Simulation summary

Crystal  Symmetry  Theory  Debye temperature derived from elastic moduli [K]
Si4Ta4TiZr3  Amm2  PET-OMAD-S (machine-learned potential)  305.5
C4Mo2TaW  P2/m  DFT (PBEsol)  607.4
AlCuGa2Ir2Ti3  Amm2  DFT (PBEsol)  421.3
Cu2GeHgS3Te  Cm  PET-OMat-S (machine-learned potential)  240.0
Ag2BGaS4  I-4  DFT-LDA  289.9
AsIn5Sb4  R3m  DFT (PBEsol)  199.2
CdMg2O4Zn  I-42m  DFT (PBEsol)  392.0
Br2F4Rb2Te  I4/mmm  vdW-DF3-opt2  109.4
BGa3In2P6  Pmm2  PET-OMat-S (machine-learned potential)  387.8
CdHgTe4Zn2  P-4m2  DFT (PBEsol)  178.9
Al2BAs3  I-4m2  r2SCAN meta-GGA  454.5
Al2CO  R-3m  vdW-DF  904.1